Simulation summary

Hf2Sn (I4/mcm); OFR2; theoretical E_gap: 0.00 eV
ZnCrF6 (R-3); B1WC; theoretical E_gap: 2.38 eV
Heusler MnRh2Al; DFT-LDA; heat of formation: -0.57 eV/atom
SbGaF6 (R-3), on the lattice of SbAlF6; DFT (r2SCAN) (remark: without LO-TO splitting); maximum zone-center phonon frequency (no LO-TO splitting): 579 1/cm